Calculated properties

Q: What does GAM give for the (100) surface plane of ordered InP₀.₅As₀.₅ (#29) (10.9-Å-thick slab) (remark: doubtful: it includes the strain energy of another functional's geometry)?
A: The surface formation energy is 0.3 J/m².

Q: What does LDA give for the (101) surface plane of TiNi₄Al₅ (#123) (11.2-Å-thick slab) (remark: doubtful: it includes the strain energy of another functional's geometry)?
A: The surface formation energy is 2.5 J/m².

Q: What does r²SCAN+rVV10 give for the (001) surface plane of GdFeO3-type BiMnO₃ (8.1-Å-thick slab) (remark: doubtful: it includes the strain energy of another functional's geometry)?
A: The surface formation energy is 1.0 J/m².

Task: estimate the PET-OMat-S (machine-learned potential) result for the (100) surface of NbMo4 (I4/m) (7.1 Å film).
Answer: surface formation energy 3.0 J/m²

Task: estimate the PET-MAD-S 1.6 (machine-learned potential) result for the (11-20) surface of YPtP (P-6m2) (12.2 Å film).
Answer: surface formation energy 1.5 J/m²

Q: What does HSE06 give for the (100) surface of Nb3Ge2 (P4/mbm) (10.2 Å film) (remark: doubtful: it includes the strain energy of another functional's geometry)?
A: The surface formation energy is 2.3 J/m².

Q: What does PET-OMAD-S (machine-learned potential) give for the (112̄0) surface plane of MgCdZnSe₃ (#156) (6.2-Å-thick slab)?
A: The surface formation energy is 0.4 J/m².

Q: What does HSE06 give for the (010) surface plane of LaPdAuSn₂ (#11) (9.2-Å-thick slab) (remark: doubtful: it includes the strain energy of another functional's geometry)?
A: The surface formation energy is 1.0 J/m².

Q: What does r2SCAN give for the (010) surface plane of Sc₂TiO₅ (#63) (10.2-Å-thick slab)?
A: The surface formation energy is 1.2 J/m².

Q: What does HSE06 give for the (010) surface of Hf2TiN (Immm) (10.2 Å film) (remark: doubtful: it includes the strain energy of another functional's geometry)?
A: The surface formation energy is 2.0 J/m².

Q: What does MS-PBEl give for the (110) surface plane of BaPtZn₃ (#36) (8.1-Å-thick slab) (remark: doubtful: it includes the strain energy of another functional's geometry)?
A: The surface formation energy is 0.6 J/m².

Q: What does r2SCAN give for the (112̄0) surface plane of Rb₂MgFeH₆ (#164) (9.0-Å-thick slab)?
A: The surface formation energy is 0.4 J/m².

Q: What does LDA give for the (110) surface of TlCuZrSe3 (Cmcm) (3.7 Å film) (remark: doubtful: it includes the strain energy of another functional's geometry)?
A: The surface formation energy is 0.8 J/m².

Q: What does r2SCAN give for the (112̄0) surface plane of PbCdSTe (#160) (8.4-Å-thick slab)?
A: The surface formation energy is 0.2 J/m².

Task: estimate the PBEsol result for the (010) surface of CsHg2InSe4 (I222) (12.6 Å film).
Answer: surface formation energy 0.1 J/m²

Task: estimate the HSE06 result for the (100) surface of LuVO3 (Pnma) (11.1 Å film).
Answer: surface formation energy 1.5 J/m²